Relaxed structures from a DFT study of As on Al's site at the As core of the perfect 60° dislocation in AlAs (F-43m)

They can include metastable forms and reference structures, such as a clean host or a free molecule. Learned potentials proposed many of the starting structures, and made any amorphous part.

The defect in the dipole's cell (Al287As289), relaxed in r2SCAN:
576
Lattice="18.933 -19.7561 -0.9002 22.6942 19.7561 0.4501 0 0 16.0645" pbc="T T T"
As 24.811 -0.435 -0.278
As 23.019 -3.711 -0.013
Al 18.319 -2.866 0.002
Al 25.326 -2.867 -0.016
Al 23.197 -6.175 0.126
As 16.062 -3.767 0.126
As 30.358 -3.422 0.146
As 20.667 -16.884 0.216
Al 23.04 -16.043 0.207
As 23.208 -13.573 0.233
Al 25.567 -12.772 0.236
As 25.625 -10.278 0.214
Al 20.949 -9.466 0.223
Al 27.966 -9.435 0.242
As 20.892 -7.002 0.163
As 27.976 -6.914 0.175
Al 30.314 -5.989 0.234
Al 16.137 -16.064 0.276
As 16.293 -13.609 0.337
Al 18.601 -12.769 0.271
As 18.647 -10.313 0.276
Al 16.27 -6.22 0.29
As 11.102 -0.527 0.27
Al 14.077 -9.504 0.406
As 14.015 -7.074 0.409
Al 11.722 -2.876 0.424
Al 32.902 -2.763 0.447
As 11.787 -10.305 0.528
Al 9.505 -6.34 0.646
As 40.48 -0.445 0.617
Al 35.971 0.429 0.65
As 7.182 -7.041 0.746
As 33.576 -0.364 0.707
As 9.567 -3.951 0.793
As 36.521 2.849 0.789
Al 5.184 -2.843 0.897
Al 34.491 7.039 0.913
Al 32.186 3.947 0.956
As 32.172 6.347 1.013
As 5.753 -0.428 1.088
Al 8.198 0.346 1.075
Al 1.223 0.437 1.058
As 8.846 2.769 1.12
As 29.923 3.116 1.068
Al 29.865 10.299 1.119
Al 11.338 3.499 1.216
As 11.324 6.041 1.211
Al 27.587 7.086 1.18
As 13.677 9.466 1.232
As 27.562 9.51 1.208
As 14.259 -0.377 1.258
As 25.332 6.187 1.297
Al 13.662 6.946 1.282
As 20.69 9.446 1.327
Al 16.026 10.28 1.303
Al 22.998 10.287 1.301
As 23.061 12.745 1.335
As 16.096 12.767 1.309
Al 25.369 13.605 1.295
As 16.233 2.859 1.399
As 23.208 2.854 1.45
Al 18.544 3.685 1.44
Al 25.451 3.74 1.354
As 18.411 6.155 1.356
Al 20.72 6.982 1.352
Al 18.458 13.566 1.352
As 18.663 16.031 1.414
As 25.555 16.058 1.379
Al 21.042 16.878 1.421
Al 16.546 0.389 1.556
As 21.338 -0.451 1.694
As 28.259 -0.366 1.721
Al 23.602 0.416 1.688
As 19.51 -3.733 2.019
As 26.619 -3.652 2.034
Al 21.788 -2.886 1.964
Al 30.249 0.918 2
As 24.407 -6.978 2.148
Al 28.964 -2.762 2.085
Al 19.553 -16.049 2.232
Al 22.058 -12.75 2.243
As 22.114 -10.281 2.232
Al 24.442 -9.457 2.215
Al 19.716 -6.189 2.167
Al 26.732 -6.133 2.162
As 17.219 -16.913 2.272
As 19.731 -13.59 2.274
As 29.125 -10.312 2.266
Al 17.509 -9.507 2.294
As 17.448 -7.066 2.267
As 31.486 -6.883 2.269
As 15.126 -2.791 2.254
Al 15.195 -12.759 2.361
As 15.212 -10.323 2.398
Al 12.946 -6.248 2.448
Al 33.871 -6.136 2.412
As 12.886 -3.786 2.394
As 34.037 -3.655 2.463
Al 36.476 -2.872 2.526
Al 10.659 -9.509 2.558
As 10.663 -7.094 2.625
As 37.026 -0.447 2.648
Al 39.403 0.413 2.634
Al 6.072 -6.213 2.771
Al 8.474 -3.096 2.805
Al 32.651 0.693 2.754
Al 35.517 3.775 2.817
As 6.161 -3.782 2.878
As 33.223 3.06 2.936
As 35.593 6.201 2.9
Al 31.041 7.12 3.042
As 9.019 -0.723 3.104
As 2.299 -0.416 3.062
Al 4.678 0.439 3.088
As 5.24 2.87 3.114
Al 7.672 3.634 3.128
Al 28.775 3.91 3.104
As 7.787 6.127 3.15
As 31.022 9.532 3.106
As 12.642 2.762 3.247
As 28.748 6.321 3.17
Al 10.158 6.918 3.207
Al 12.512 10.34 3.223
Al 26.421 10.313 3.231
Al 13.093 0.295 3.265
As 14.881 6.137 3.31
Al 24.17 7.001 3.31
As 17.198 9.447 3.318
As 24.135 9.454 3.301
Al 19.53 10.268 3.335
As 26.46 12.751 3.286
As 26.606 2.908 3.363
Al 14.976 3.648 3.37
Al 22.027 3.684 3.445
As 21.886 6.146 3.363
Al 17.214 6.967 3.352
As 19.602 12.735 3.356
Al 21.934 13.575 3.352
As 22.142 16.034 3.42
Al 24.482 16.909 3.399
As 19.744 2.832 3.467
As 17.809 -0.498 3.615
Al 20.09 0.373 3.649
As 24.811 -0.435 3.735
Al 27.036 0.494 3.682
As 23.02 -3.711 4.002
Al 18.315 -2.925 4.016
Al 25.326 -2.866 3.998
Al 23.197 -6.174 4.143
As 20.665 -16.884 4.234
Al 23.037 -16.043 4.224
As 25.623 -10.278 4.231
Al 20.947 -9.469 4.242
As 20.892 -7.004 4.183
As 27.975 -6.914 4.192
As 30.357 -3.423 4.162
Al 16.136 -16.066 4.293
As 23.205 -13.572 4.251
Al 18.601 -12.773 4.293
Al 25.564 -12.772 4.253
As 18.647 -10.319 4.304
Al 27.964 -9.435 4.259
Al 16.328 -6.381 4.341
Al 30.313 -5.99 4.25
As 16.171 -3.997 4.262
As 11.144 -0.603 4.335
As 16.292 -13.612 4.356
Al 14.07 -9.526 4.425
As 14.023 -7.105 4.448
As 11.78 -10.319 4.545
Al 11.698 -2.969 4.455
Al 32.901 -2.763 4.464
As 40.478 -0.445 4.634
Al 9.492 -6.364 4.652
As 33.573 -0.365 4.724
Al 35.968 0.428 4.667
As 7.169 -7.052 4.755
As 9.517 -3.978 4.758
As 36.52 2.847 4.807
Al 5.182 -2.844 4.907
Al 34.487 7.027 4.928
Al 32.184 3.942 4.971
As 32.168 6.341 5.029
As 5.747 -0.427 5.1
Al 8.182 0.348 5.092
Al 1.221 0.438 5.074
As 8.849 2.765 5.138
As 29.921 3.112 5.083
Al 29.859 10.291 5.133
Al 11.352 3.473 5.235
As 11.327 6.022 5.229
Al 27.585 7.082 5.195
As 13.676 9.46 5.248
As 27.556 9.505 5.222
As 25.33 6.185 5.312
Al 13.661 6.938 5.298
As 20.687 9.44 5.342
Al 16.025 10.276 5.318
Al 22.995 10.284 5.316
As 23.059 12.744 5.349
As 16.095 12.764 5.325
Al 25.367 13.605 5.308
As 14.402 -0.588 5.424
As 16.233 2.822 5.413
Al 25.45 3.739 5.369
As 18.407 6.142 5.371
Al 20.717 6.975 5.367
Al 18.457 13.564 5.367
As 18.662 16.03 5.43
As 25.552 16.058 5.392
Al 21.041 16.877 5.437
As 23.208 2.854 5.465
Al 18.541 3.67 5.453
Al 16.63 0.359 5.595
As 21.331 -0.451 5.701
As 28.257 -0.367 5.735
Al 23.596 0.415 5.697
As 19.527 -3.734 6.043
As 26.618 -3.651 6.05
Al 21.798 -2.884 5.984
Al 30.247 0.915 6.017
Al 14.94 -2.955 6.107
Al 28.963 -2.762 6.101
Al 24.44 -9.456 6.231
As 24.406 -6.977 6.165
Al 19.724 -6.19 6.193
Al 26.731 -6.131 6.178
As 17.218 -16.914 6.29
Al 19.552 -16.05 6.251
As 19.729 -13.591 6.296
Al 22.055 -12.75 6.262
As 22.112 -10.28 6.252
As 29.125 -10.316 6.28
Al 17.52 -9.536 6.345
As 17.478 -7.108 6.346
As 31.486 -6.884 6.285
Al 15.194 -12.762 6.381
As 15.214 -10.327 6.42
Al 33.87 -6.138 6.428
Al 12.877 -6.279 6.463
As 12.752 -3.86 6.454
As 34.037 -3.656 6.48
Al 36.477 -2.873 6.544
Al 10.637 -9.54 6.574
As 10.615 -7.138 6.639
As 37.025 -0.447 6.665
Al 39.401 0.412 6.651
Al 6.07 -6.216 6.784
Al 8.48 -3.107 6.807
Al 32.65 0.693 6.772
Al 35.516 3.774 6.834
As 6.163 -3.783 6.885
As 35.591 6.2 6.917
As 33.222 3.06 6.952
As 9.024 -0.732 7.108
As 2.298 -0.417 7.076
Al 4.677 0.439 7.104
As 5.24 2.87 7.129
Al 7.673 3.632 7.144
Al 28.772 3.903 7.119
Al 31.032 7.105 7.058
As 31.002 9.512 7.122
As 7.786 6.126 7.165
As 28.74 6.311 7.186
Al 10.16 6.911 7.219
Al 12.511 10.338 7.238
Al 26.422 10.314 7.245
Al 13.129 0.233 7.347
As 12.661 2.714 7.258
As 14.882 6.125 7.324
Al 24.174 7.006 7.325
As 17.197 9.442 7.332
As 24.135 9.457 7.316
As 26.458 12.751 7.3
As 26.603 2.905 7.379
Al 14.983 3.634 7.385
As 21.89 6.156 7.379
Al 17.213 6.962 7.367
Al 19.529 10.265 7.35
As 19.602 12.733 7.372
Al 21.934 13.574 7.367
As 22.141 16.033 7.435
Al 24.481 16.908 7.413
As 19.758 2.853 7.485
Al 22.038 3.698 7.46
As 17.869 -0.453 7.662
As 24.807 -0.435 7.748
Al 20.137 0.404 7.676
Al 27.033 0.491 7.696
As 23.024 -3.71 8.023
Al 18.336 -2.878 8.019
Al 25.329 -2.865 8.018
Al 23.036 -16.043 8.239
As 25.623 -10.276 8.246
As 20.898 -7.003 8.209
As 27.975 -6.911 8.206
Al 23.201 -6.173 8.164
As 16.104 -3.763 8.151
As 30.357 -3.422 8.178
As 20.664 -16.885 8.251
Al 16.135 -16.066 8.312
As 23.205 -13.573 8.267
Al 18.604 -12.782 8.323
Al 25.563 -12.771 8.267
As 18.656 -10.331 8.348
Al 20.95 -9.467 8.264
Al 27.963 -9.431 8.269
Al 16.281 -6.208 8.297
Al 30.313 -5.988 8.265
As 16.292 -13.612 8.377
Al 14.078 -9.5 8.439
As 11.135 -0.622 8.362
As 14.021 -7.072 8.454
Al 11.635 -3.005 8.472
Al 32.901 -2.763 8.48
As 11.788 -10.31 8.56
As 40.478 -0.446 8.65
Al 9.473 -6.376 8.67
As 33.573 -0.364 8.741
Al 35.968 0.429 8.684
As 7.152 -7.062 8.773
As 9.462 -3.992 8.793
As 36.519 2.847 8.824
Al 5.184 -2.848 8.918
Al 34.491 7.035 8.945
Al 32.185 3.944 8.988
As 32.171 6.343 9.045
As 5.747 -0.431 9.112
Al 8.182 0.341 9.096
Al 1.22 0.436 9.09
As 8.851 2.759 9.15
As 29.922 3.114 9.1
Al 29.851 10.283 9.15
Al 11.358 3.458 9.239
As 11.33 6.012 9.236
Al 27.583 7.079 9.211
As 27.549 9.501 9.239
As 25.329 6.185 9.329
Al 13.662 6.934 9.31
As 13.677 9.458 9.262
Al 16.025 10.275 9.333
Al 22.997 10.287 9.332
As 16.096 12.763 9.34
Al 25.367 13.604 9.324
As 16.242 2.841 9.435
Al 25.453 3.74 9.385
As 18.41 6.151 9.388
Al 20.721 6.981 9.383
As 20.688 9.445 9.358
As 23.06 12.745 9.365
Al 18.459 13.564 9.384
As 18.665 16.029 9.447
As 25.554 16.057 9.405
As 14.405 -0.536 9.491
As 23.211 2.858 9.482
Al 18.551 3.683 9.471
Al 21.045 16.875 9.455
Al 16.645 0.387 9.625
As 21.348 -0.442 9.727
Al 23.61 0.42 9.719
As 28.257 -0.367 9.751
Al 21.796 -2.878 10
Al 30.247 0.916 10.031
As 19.519 -3.716 10.055
As 26.619 -3.651 10.069
Al 14.926 -2.903 10.127
Al 28.963 -2.761 10.118
Al 24.443 -9.456 10.249
As 24.409 -6.977 10.185
Al 19.711 -6.172 10.203
Al 26.734 -6.132 10.196
As 17.219 -16.914 10.307
Al 19.554 -16.054 10.272
As 19.734 -13.596 10.321
Al 22.059 -12.75 10.28
As 22.116 -10.28 10.272
As 29.124 -10.307 10.288
Al 17.498 -9.468 10.34
As 17.431 -7.015 10.311
As 31.487 -6.882 10.299
Al 15.195 -12.749 10.396
As 15.211 -10.309 10.435
Al 33.872 -6.136 10.442
Al 12.873 -6.263 10.474
As 12.749 -3.845 10.462
As 34.038 -3.654 10.495
Al 10.639 -9.535 10.588
Al 36.478 -2.872 10.559
As 10.615 -7.133 10.653
As 37.026 -0.447 10.681
Al 39.403 0.412 10.668
Al 6.063 -6.219 10.804
Al 8.451 -3.106 10.837
Al 32.65 0.695 10.788
As 6.141 -3.786 10.91
Al 35.517 3.779 10.851
As 35.594 6.206 10.934
As 33.223 3.062 10.969
As 9.005 -0.73 11.118
As 2.299 -0.419 11.091
Al 4.676 0.436 11.117
As 5.24 2.867 11.141
Al 28.773 3.904 11.137
Al 31.034 7.107 11.074
As 31.004 9.514 11.137
Al 7.67 3.633 11.154
As 7.787 6.127 11.176
As 28.742 6.313 11.202
Al 10.156 6.925 11.218
Al 12.512 10.341 11.25
As 12.652 2.744 11.28
As 14.883 6.135 11.34
Al 24.175 7.007 11.342
As 17.199 9.448 11.349
As 24.134 9.458 11.333
Al 26.419 10.313 11.263
As 26.453 12.749 11.318
Al 13.11 0.273 11.385
As 26.604 2.905 11.396
Al 14.982 3.646 11.403
As 21.891 6.159 11.396
Al 17.215 6.968 11.385
Al 19.531 10.268 11.368
As 19.605 12.736 11.389
Al 21.937 13.575 11.384
Al 24.491 16.905 11.433
As 19.761 2.861 11.503
Al 22.042 3.702 11.477
As 22.148 16.033 11.453
As 17.872 -0.438 11.685
Al 20.142 0.413 11.697
Al 27.038 0.492 11.715
As 24.812 -0.434 11.77
As 23.017 -3.706 12.041
Al 18.328 -2.864 12.035
Al 25.326 -2.865 12.035
As 20.888 -6.994 12.217
As 27.978 -6.913 12.223
Al 23.195 -6.17 12.177
As 16.088 -3.727 12.185
As 30.358 -3.421 12.194
As 20.67 -16.89 12.268
Al 16.137 -16.061 12.326
Al 23.041 -16.046 12.255
As 23.211 -13.575 12.283
Al 18.598 -12.756 12.328
Al 25.568 -12.773 12.282
As 18.64 -10.295 12.34
As 25.627 -10.279 12.262
Al 20.946 -9.459 12.276
Al 27.967 -9.434 12.287
Al 16.272 -6.176 12.315
Al 30.315 -5.989 12.281
As 16.293 -13.605 12.389
As 11.112 -0.611 12.373
Al 14.076 -9.486 12.456
As 14.017 -7.056 12.469
Al 11.626 -2.989 12.474
Al 32.902 -2.762 12.496
As 11.788 -10.303 12.577
Al 9.475 -6.371 12.685
As 40.482 -0.446 12.666
Al 35.969 0.431 12.7
As 7.155 -7.06 12.79
As 9.461 -3.987 12.811
As 33.574 -0.363 12.757
As 36.521 2.851 12.84
Al 5.193 -2.848 12.953
Al 32.186 3.947 13.005
Al 34.492 7.041 12.962
As 5.741 -0.428 13.129
Al 8.174 0.346 13.108
Al 1.226 0.433 13.108
As 29.923 3.116 13.117
As 32.173 6.347 13.062
As 8.842 2.768 13.162
Al 11.328 3.525 13.232
As 11.32 6.057 13.24
Al 27.584 7.08 13.228
Al 29.853 10.285 13.166
As 25.329 6.185 13.345
Al 13.662 6.95 13.324
As 13.677 9.469 13.277
As 27.551 9.502 13.255
Al 16.027 10.281 13.349
Al 25.37 13.605 13.345
Al 25.453 3.74 13.402
As 18.412 6.156 13.405
Al 20.722 6.984 13.401
As 20.69 9.447 13.376
Al 22.999 10.288 13.35
As 23.062 12.746 13.384
As 16.097 12.768 13.356
Al 18.46 13.566 13.4
As 25.56 16.057 13.431
As 14.378 -0.49 13.498
As 16.238 2.853 13.454
As 23.211 2.857 13.498
Al 18.55 3.688 13.489
As 18.666 16.03 13.462
Al 21.045 16.876 13.469
Al 16.632 0.397 13.639
As 21.343 -0.44 13.748
Al 23.608 0.419 13.738
As 28.259 -0.366 13.77
Al 21.786 -2.877 14.02
As 19.502 -3.714 14.075
As 26.619 -3.652 14.084
Al 28.964 -2.762 14.134
Al 30.249 0.919 14.051
As 24.408 -6.978 14.196
Al 19.711 -6.17 14.22
Al 26.733 -6.133 14.211
Al 14.883 -2.847 14.151
As 17.221 -16.913 14.32
Al 19.555 -16.049 14.28
As 19.733 -13.59 14.321
Al 22.06 -12.75 14.291
As 22.116 -10.28 14.28
As 29.126 -10.309 14.311
Al 24.443 -9.457 14.262
As 17.427 -7.003 14.324
As 31.488 -6.881 14.317
Al 15.196 -12.748 14.41
As 15.212 -10.308 14.446
Al 17.497 -9.461 14.353
Al 12.873 -6.248 14.489
Al 33.872 -6.136 14.459
As 12.735 -3.827 14.471
As 34.039 -3.654 14.511
Al 10.641 -9.527 14.605
Al 36.478 -2.872 14.574
As 10.618 -7.123 14.671
As 37.028 -0.446 14.696
Al 39.404 0.413 14.682
Al 6.073 -6.216 14.825
Al 32.652 0.695 14.805
As 6.173 -3.786 14.941
Al 8.493 -3.113 14.88
Al 35.518 3.781 14.867
As 33.224 3.064 14.985
As 35.594 6.208 14.95
As 8.98 -0.727 15.131
As 2.303 -0.419 15.112
Al 4.683 0.436 15.14
Al 31.035 7.111 15.091
As 5.242 2.868 15.161
Al 7.672 3.634 15.174
Al 28.773 3.907 15.153
As 7.788 6.127 15.196
As 28.743 6.316 15.219
Al 10.158 6.922 15.248
As 31.007 9.519 15.154
Al 13.053 0.437 15.327
As 12.618 2.86 15.259
Al 12.513 10.342 15.27
Al 26.424 10.314 15.281
As 26.462 12.751 15.338
As 26.604 2.906 15.413
Al 14.979 3.67 15.42
As 14.885 6.155 15.355
As 21.891 6.156 15.412
Al 17.218 6.977 15.401
Al 24.175 7.007 15.359
As 17.201 9.454 15.366
As 24.137 9.458 15.35
Al 19.533 10.271 15.385
As 19.604 12.738 15.405
Al 21.936 13.576 15.401
Al 24.484 16.908 15.45
As 19.755 2.856 15.52
Al 22.037 3.698 15.493
As 22.144 16.034 15.469
As 17.849 -0.445 15.704
Al 20.125 0.406 15.715
Al 27.037 0.492 15.732
